DFT results

* SrIrF6 (Fm-3m): r2SCAN meta-GGA volume 20.4 Å³/atom